Crystal & Case & Theory & Remark & Result \\
\hline
bare Mo(110) & HfCl4 adsorbed on a full inhibitor layer of aniline (bound by aniline → C6H6N* + ½ H2; 2.6 per nm²), less one molecule per cell,, 1.54 nm² cell, gas at 10 Pa & transition-state theory on r2SCAN+rVV10 & not checked against measurements; with estimated vibrations & log10 of the equilibrium site occupancy (fraction of sites) by the intact molecule at 250 °C, neglecting reactions 0.0 \\
a-HfO$_{2}$ (6.7 OH/nm²) & tetrakis(dimethylamido)hafnium adsorbed on a full inhibitor layer of 3-hexyne (bound by hexyne + H* → C6H11*; 2.5 per nm²), less one molecule per cell,, 1.19 nm² supercell, gas pressure 10 Pa & transition-state theory on rev-vdW-DF2//r2SCAN+rVV10 & not checked against measurements; one patch of a glass that a learned potential made; with estimated vibrations & log10 of the equilibrium site occupancy (fraction of sites) by the intact molecule at 250 °C, neglecting reactions -7.8 \\
pristine W(110) & bis(ethylcyclopentadienyl)ruthenium adsorbed on a full inhibitor layer of 3-hexyne (bound by hexyne → C6H9* + ½ H2; 3.4 per nm²), less one molecule per cell,, 1.48 nm² supercell, gas pressure 10 Pa & transition-state theory on optB88-vdW//r2SCAN+rVV10 & not checked against measurements; with estimated vibrations & log10 of the equilibrium site occupancy (fraction of sites) by the intact molecule at 250 °C, neglecting reactions -4.9 \\
NH$_{2}$/NH-terminated amorphous Si$_{3}$N$_{4}$ (4.3 NH$_{2}$/nm², 4.3 NH/nm²) & (cyclopentadienyl)tris(dimethylamido)zirconium adsorbed, 1.16 nm² supercell, gas pressure 10 Pa & transition-state theory on r2SCAN+rVV10 & not checked against measurements; one patch of a glass that a learned potential made; the slab has a lower form & log10 of the equilibrium site occupancy (fraction of sites) by the intact molecule at 250 °C, neglecting reactions -5.5 \\
a-SiO$_{2}$ (4.1 OH/nm²) & methoxytrimethylsilane adsorbed, 1.45 nm² supercell, gas pressure 10 Pa & transition-state theory on HSE06-D3(BJ)//r2SCAN+rVV10 & not checked against measurements; one patch of a glass that a learned potential made; the slab has a lower form & log10 of the equilibrium site occupancy (fraction of sites) by the intact molecule at 250 °C, neglecting reactions -4.0 \\
pristine Ru(0001) & HfCl4 adsorbed on a full inhibitor layer of methanethiol (bound by MeSH → CH3S* + ½ H2; 6.3 per nm²), 1.57 nm² supercell, gas pressure 10 Pa & transition-state theory on rev-vdW-DF2//r2SCAN+rVV10 & not checked against measurements; the inhibitors move aside, over an unknown barrier; with estimated vibrations & log10 of the equilibrium site occupancy (fraction of sites) by the intact molecule at 250 °C, neglecting reactions -6.9 \\
a-Al$_{2}$O$_{3}$ (7.2 OH/nm²) & MoO2Cl2 adsorbed on a full inhibitor layer of hexamethyldisilazane (bound by SiMe3(NHSiMe3) + H* → SiC3H9* + SiC3H11N; 2.7 per nm²), less one molecule per cell,, 1.11 nm² supercell, gas pressure 10 Pa & transition-state theory on optB88-vdW//r2SCAN+rVV10 & not checked against measurements; one patch of a glass that a learned potential made; the slab has a lower form; with estimated vibrations & log10 of the equilibrium site occupancy (fraction of sites) by the intact molecule at 400 °C, neglecting reactions -4.7 \\
disordered RuO2 layer on Ru(0001), with 3.8 OH per nm² (a model of ruthenium's native oxide) & tetrakis(dimethylamido)hafnium adsorbed on a full inhibitor layer of (dimethylamino)trimethylsilane (bound by SiMe3(NMe2) + H* → SiC3H9* + C2H7N; 2.5 per nm²), less one molecule per cell,, 1.57 nm² cell, gas at 10 Pa & transition-state theory on r2SCAN+rVV10 & not checked against measurements; one patch of a glass that a learned potential made; with estimated vibrations & log10 of the equilibrium site occupancy (fraction of sites) by the intact molecule at 250 °C, neglecting reactions -5.9 \\
pristine Co(0001) & MoO2Cl2 adsorbed on a full inhibitor layer of butanethiol (bound by BuSH → C4H9S* + ½ H2; 6.1 per nm²), less one molecule per cell,, 1.47 nm² supercell, gas pressure 10 Pa & transition-state theory on rev-vdW-DF2//r2SCAN+rVV10 & not checked against measurements; with estimated vibrations & log10 of the equilibrium site occupancy (fraction of sites) by the intact molecule at 400 °C, neglecting reactions -1.2 \\
a-Ta$_{2}$O$_{5}$ (4.7 OH/nm²) & Hf(NO3)4 adsorbed, 1.27 nm² supercell, gas pressure 10 Pa & transition-state theory on optB88-vdW//r2SCAN+rVV10 & not checked against measurements; one patch of a glass that a learned potential made; the slab has a lower form & log10 of the equilibrium site occupancy (fraction of sites) by the intact molecule at 250 °C, neglecting reactions 0.0 \\
bare TiN(100) & RuO4 adsorbed on a full inhibitor layer of butanal (bound by butanal → C4H7O* + ½ H2; 5.6 per nm²), 1.78 nm² cell, gas at 10 Pa & transition-state theory on r2SCAN+rVV10 & not checked against measurements; each molecule is taken to wait as the bound ion; the adsorbed precursor is ionized, so this holds only at about one per cell; with estimated vibrations & log10 of the equilibrium site occupancy (fraction of sites) by the intact molecule at 250 °C, neglecting reactions -2.0 \\
Cu$_{2}$O(100) with 5.6×10¹⁴ cm⁻² bridging OH (copper native oxide model) & acetic acid adsorbed, 1.43 nm² supercell, gas pressure 10 Pa & transition-state theory on r2SCAN+rVV10 & not checked against measurements & log10 of the equilibrium site occupancy (fraction of sites) by the intact molecule at 250 °C, neglecting reactions -4.6 \\
unpassivated, adsorbate-free p(2x2) Si(100) with asymmetric surface dimers & SiCl4 adsorbed, 1.18 nm² supercell, gas pressure 10 Pa & transition-state theory on r2SCAN+rVV10 & - & log10 of the equilibrium site occupancy (fraction of sites) by the intact molecule at 250 °C, neglecting reactions -8.4 \\
hydroxylated monoclinic ZrO2(-111), with 4.5 bridging OH per nm² & MoCl5 adsorbed on a full inhibitor layer of (dimethylamino)trimethylsilane (bound by SiMe3(NMe2) + H* → SiC3H9* + C2H7N; 3.0 per nm²), less one molecule per cell,, 1.33 nm² cell, gas at 10 Pa & transition-state theory on optB88-vdW//r2SCAN+rVV10 & not checked against measurements; with estimated vibrations & log10 of the equilibrium site occupancy (fraction of sites) by the intact molecule at 400 °C, neglecting reactions -0.2 \\
p(2×2) asymmetric-dimer structure of clean Si$_{0.5}$Ge$_{0.5}$(100) & SiHCl3 adsorbed, 1.22 nm² supercell, gas pressure 10 Pa & transition-state theory on r2SCAN+rVV10 & not checked against measurements; one random arrangement of the alloy & log10 of the equilibrium site occupancy (fraction of sites) by the intact molecule at 250 °C, neglecting reactions -8.4 \\
pristine Cu(111) & tetrakis(dimethylamido)hafnium adsorbed on a full inhibitor layer of iodoethane (bound by EtI → C2H5* + I*; 2.7 per nm²), less one molecule per cell,, 1.48 nm² supercell, gas pressure 10 Pa & transition-state theory on optB88-vdW//r2SCAN+rVV10 & not checked against measurements; with estimated vibrations & log10 of the equilibrium site occupancy (fraction of sites) by the intact molecule at 250 °C, neglecting reactions -4.4 \\
2×1-reconstructed Ge(100) with both atoms of each dimer terminated by one H apiece & GeCl4 adsorbed, 1.28 nm² supercell, gas pressure 10 Pa & transition-state theory on ωB97M-V//r2SCAN+rVV10 & not checked against measurements & log10 of the equilibrium site occupancy (fraction of sites) by the intact molecule at 250 °C, neglecting reactions -8.0 \\
amorphous Si$_{2}$N$_{2}$O substrate exposing 1.7 NH$_{2}$, 3.4 OH and 3.4 NH sites per square nanometer & tricarbonyl(trimethylenemethane)ruthenium adsorbed on a full inhibitor layer of (dimethylamino)trimethylsilane (bound by SiMe3(NMe2) + H* → SiC3H9* + C2H7N; 2.5 per nm²), 1.18 nm² supercell, gas pressure 10 Pa & transition-state theory on optB88-vdW//r2SCAN+rVV10 & not checked against measurements; one patch of a glass that a learned potential made; the slab has a lower form; with estimated vibrations & log10 of the equilibrium site occupancy (fraction of sites) by the intact molecule at 250 °C, neglecting reactions -8.7 \\
amorphous WO$_{3}$ slab with a surface OH density of 4.1 per nm², modeling the native oxide on tungsten & bis(acetylacetonato)dioxomolybdenum adsorbed, 1.46 nm² supercell, gas pressure 10 Pa & transition-state theory on rev-vdW-DF2//r2SCAN+rVV10 & not checked against measurements; one patch of a glass that a learned potential made & log10 of the equilibrium site occupancy (fraction of sites) by the intact molecule at 250 °C, neglecting reactions -3.7 \\
native oxide of Co metal (wurtzite CoO(0001) model, 5.7 bridging OH groups per nm²) & H2 adsorbed on a full inhibitor layer of acetic acid (bound by AcOH + OH* → C2H3O2* + H2O; 5.7 per nm²), 1.40 nm² supercell, gas pressure 10 Pa & transition-state theory on optB88-vdW//r2SCAN+rVV10 & r2SCAN+rVV10 missed its lab check on layers' densities and losses; this method nearly closes the oxide's gap & log10 of the equilibrium site occupancy (fraction of sites) by the intact molecule at 250 °C, neglecting reactions -8.1 \\